Computed values

| Compound | Symmetry | Case | Functional | Remark | Result |
|---|---|---|---|---|---|
| the gas-phase dissociation GeH(vinyl) → Ge(vinyl) + H | - | - | PBE0-D3(BJ)//ωB97X-D3(BJ) | not checked against measurements | 0 K bond dissociation energy 2.83 eV |
| a proton bound to O at the 180° domain wall on (11-20) in R3c LiNbO3 | - | the Y wall, charge +1, defect at (0.625, 0.875, 0.25) of the non-polar parent's rhombohedral cell, one defect per 82 Å² of wall | LDA on r2SCAN+rVV10 geometries | not checked against measurements | ΔE‡ for motion of the undefected domain wall, same area of wall 0.141 eV |
| isolated slab with 6 metal-atom layers built from bulk antipolar Pbca Hf₀.₅Zr₀.₅O₂ in the (100) orientation | - | indices for lattice parameters 10.0, 5.2 and 5.1 Å, cation planes alternately Hf and Zr, ε_biaxial = -3%, pristine surfaces | r2SCAN on r2SCAN+rVV10 geometries | not checked against measurements; it may have no barrier to the lower form; only metastable | surface energy per unit area (mean of both faces, relative to the equally strained crystal) 1.93 J/m²; E − E_bulk(monoclinic P21/c, unstrained) 637.0 meV per cation; abs. face-to-face vacuum-level offset 0.02 eV |
| hydroxylated (101) surface of α-cristobalite SiO₂, 4.9 OH nm⁻², all single silanols | - | reaction O-SiMe3* + BCl3 → O-BCl2* + SiMe3Cl (inhibitor's displacement; following O-H* + SiMe3(NMe2) → O-SiMe3* + HNMe2; the grafted Si is bonded to one O of the surface), 1.63 nm² surface cell | r2SCAN+rVV10 | - | ZPE contribution to the surface reaction barrier Ea, referenced to the adsorbed reactant 0.03 eV; zero-point energy correction to the transition-state energy relative to the separated reactants 0.06 eV; ZPE correction to the adsorption energy of the unreacted adsorbed state 0.03 eV; zero-point correction to ΔE_rxn, from the separated reactants to the separated products 0.00 eV |
| [Ga(C₂H₃N₃)(OH)(H₂O)₄]²⁺(aq) | - | octahedral, singlet, ligand bound by 1 ring N, protonated at ring N; ligand, in any protonation state: 1,2,3-triazole | B3LYP-D4/C-PCM with no outer waters | - | highest harmonic frequency 3818 1/cm |
| zinc-blende GaP | F4̄3m | Ru interstitial, dopant-favourable growth limit, μ_Ru − μ_Ru(elemental) = -0.64 eV | r2SCAN with HSE06 band edges | a lower state may be missing; not checked against measurements | formation energy at the VBM for charge state +2 2.24 eV; formation energy at the VBM for charge state +1 2.77 eV; formation energy at the VBM for charge state 0 3.71 eV; formation energy at the VBM for charge state -1 5.56 eV; formation energy at the VBM for charge state -2 7.36 eV; formation energy (EF = Eg/2) 3.71 eV |
| clean (110) facet of W | - | reaction Mo(MeCp)(CO)2(NO) → O* + C8H7MoNO2* (Mo(MeCp)(CO)2(NO) = dicarbonyl(methylcyclopentadienyl)(nitrosyl)molybdenum) at a full inhibitor layer of acetylacetone (enol) (bound by Hacac → C5H7O2* + ½ H2; 2.7 per nm²), less one molecule per cell,, 1.48 nm² supercell | optB88-vdW//r2SCAN+rVV10 | not checked against measurements; from a constrained structure, not a true saddle | saddle-point energy relative to the isolated reactants -5.90 eV |
| (112̄1)[11̄00] symmetric tilt grain boundary of hcp Ti | - | - | r2SCAN + Landauer transport | this method missed its lab check; a lower structure may exist | RA 2.25 fΩ m²; mean probability of electron backscattering at the interface 57.9 %; specific Landauer conductance (per unit area) 0.2572 ×10¹⁵ S/m² |
| rock salt Al0.75Sc0.25N with Mg on 18.8% of the cation sites and compensating vacancies on 6.25% of the N sites | - | stress-free, one quasi-random Al27Sc12Mg9N45 cell | r2SCAN+rVV10 | not checked against measurements | unit-cell parameter a 4.235 Å |
| neutral Si–N hydrolysis of Si(NHSiH₃)₂F-NHSiH₃ (Si3N4 cluster model) in water | - | extra explicit H2O: 3, medium: pure water, mechanism: associative | ωB97M-V/SMD//B3LYP-D4 | this method missed its lab check | ΔE_elec of the product complex vs. separated reactants -83.2 kJ mol⁻¹ |
| rutile GeO₂ | P4₂/mnm | Al atom occupying a Ge lattice site, charge 0, spin 1/2, about Cs symmetry, nucleus: O with 3 Ge at 1.86 to 1.92 Å, 2.65 Å from the atom with the most spin, mean of 2 alike | HSE06 | - | ¹⁷O isotropic hyperfine coupling constant -1.69 MHz; A_dip(¹⁷O) (A∥ = A_iso + 2A_dip) -4.08 MHz; electric quadrupole interaction constant eQV_zz/h of O-17 7.60 MHz; asymmetry parameter of the electric-field-gradient (EFG) tensor 0.10; Voronoi spin population of the atom 0.019 electrons; p contribution to the site's PAW-sphere spin magnetisation 0.018 electrons |
| gaseous Sb(SH) | - | name: (sulfanyl)antimony | ωB97X-D3(BJ) | - | Hirshfeld charge q(Sb) 0.11 e; Hirshfeld charge of the sulfanyl group -0.11 e; net Hirshfeld spin population at the Sb site 1.80; Hirshfeld spin population on the sulfanyl ligand 0.20 |
| Fe + Ru system (two neutral atoms in free space) | - | lowest-lying state found, classical elastic scattering, repulsive part of the interaction, vs. relative kinetic energy | scalar-relativistic CCSD(T) | not checked against measurements; less sure, as one determinant describes the pair poorly | momentum-transport cross section for collisions at 100 eV 3.61 Å²; momentum-transport cross section for collisions at 300 eV 2.36 Å²; momentum-transport cross section for collisions at 1000 eV 1.36 Å²; momentum-transport cross section for collisions at 3000 eV 0.730 Å² |
| first intermediate in the aqueous cleavage of the Si-C bond of SiF3-CH3 (a cluster model of a low-k organosilicate) by HF2⁻ | - | 3 further explicit waters, etchant at 1 mol/L, associative path; at this point: adduct | ωB97M-V/SMD//B3LYP-D4 | - | WBI of the Si–C bond to the leaving group 0.79; net atomic charge of the silicon centre from intrinsic atomic orbitals 1.95 e; partial charge on the leaving carbon from intrinsic atomic orbital analysis -0.94 e |
| Rh deposition on an Rh(111) substrate by thermal ALD with sequential exposures to Rh(CH₂CHCH₂)₃ and then CH₃CH(CH₃)OH | - | doses: 10 Pa for 2 s then 100 Pa for 10 s, with 5 s purges | a mean-field microkinetic model on rev-vdW-DF2 (worse than guessing on published processes) | this model missed its lab check; the model has no sink for the precursor's carbon, so any that stays limits growth; no growth of Rh, with solid C favoured; that may be false, as this functional puts deposition too far uphill | net growth per cycle (GPC) of Rh at 100 °C 0.00 atoms/nm²; net growth per cycle (GPC) of Rh at 200 °C 0.00 atoms/nm²; net growth per cycle (GPC) of Rh at 300 °C 0.00 atoms/nm²; net growth per cycle (GPC) of Rh at 400 °C 0.0099 atoms/nm² |
| P42/nmc-phase Hf₀.₅Zr₀.₅O₂ whose cation sites are 18.8% Ga and whose O sites are 4.69% vacant, the vacancies compensating the dopant | - | zero external stress, random alloy modelled by one Hf₁₃Zr₁₃Ga₆O₆₁ SQS | HSE06 on r2SCAN+rVV10 geometries | not checked against measurements; the tetragonal cell is distorted, and is tetragonal only on average | calculated E_gap (counting any defect levels) 5.46 eV |
| reaction MoH2Cp2* → MoHCp2* + H* on Si-terminated tetragonal MoSi2(112) | - | - | r2SCAN+rVV10//rev-vdW-DF2 | this method puts whole depositions too far uphill | ΔrE for separately adsorbed species -1.05 eV |
| the reaction AlH2(N(CH3)3)* → AlH(N(CH3)3)* + H* on Ru(0001) | - | - | r2SCAN+rVV10//rev-vdW-DF2 | the same calculation in rev-vdW-DF2 missed its lab check | activation energy from the adsorbed reactant 0.12 eV |
| YAgSi | P6̄2m | r²SCAN geometry | r2SCAN + SOC | - | ρλ along the a axis at constant λ 149 ×10⁻¹⁶ Ω m²; ρ₀λ product along c (constant mean free path approximation) 60.0 ×10⁻¹⁶ Ω m²; resistivity scaling figure of merit ρλ (constant-λ approximation, from orientation-averaged σ) 99.7 ×10⁻¹⁶ Ω m² |
| Ir(EtCp)(chd) adsorbed on Ir(211) precovered with 1.6 (EtCp) per nm² | - | 1.82 nm² cell, chd: 1,3-cyclohexadiene | rev-vdW-DF2 | - | minimum Ir(ads)-Ir(surf) bond distance 2.64 Å; shortest C–Ir bond length between adsorbate and surface 2.11 Å; maximum C-C bond length within the adsorbate 1.53 Å; longest intra-adsorbate Ir-C bond length 2.33 Å |
| molecularly adsorbed H(acac) on Co(0001) | - | Hacac: acetylacetone (enol) | rev-vdW-DF2 | this method missed its lab check on binding energies | ΔG_ads (harmonic approximation, 200 °C, 10 Pa) 0.32 eV; ΔG_ads (harmonic approximation, 300 °C, 10 Pa) 0.62 eV; ΔG_ads (harmonic approximation, 400 °C, 10 Pa) 0.92 eV |
| In₂O₃ with an amorphous structure | - | O atom (neighbours In at 2.12 Å (which has 6 O), In at 2.12 Å (5 O), In at 2.19 Å (5 O)), undefected host, quenched structure no. 1, broadening width 1 eV, energies corrected to reproduce the experimental peak in ZnO | r2SCAN with a full core hole | not checked against measurements; a learned potential made the glass | X-ray absorption cross-section σ at O K-edge peak 1 of 2 1.10 Mb; X-ray absorption cross-section σ at the 2nd of 2 O K-edge peaks 0.75 Mb |
| Chevrel-phase Mo₃Se₄ | - | r²SCAN geometry | PBEsol + Boltzmann transport with a constant mean free path | not checked against measurements | transverse orbital magnetoresistance Δρ/ρ at Bλ = 100 T nm (averaged over three axes) 4.3 %; transverse orbital magnetoresistance Δρ/ρ at Bλ = 1000 T nm (averaged over three axes) 110 %; orbital Δρ/ρ (B ∥ I, three-axis average, Bℓ = 100 T nm) 2.7 %; orbital Δρ/ρ (B ∥ I, three-axis average, Bℓ = 1000 T nm) 47 % |
| rock-salt Al₀.₈₃Sc₀.₁₇N doped with 2.08 at.% Y (cation basis) | - | zero external stress, random alloy modelled by one Al₃₉Sc₈YN₄₈ SQS | r2SCAN | the same calculation in r2SCAN+rVV10 missed its lab check | ΔE vs. wurtzite (B4) 266.8 meV per formula unit |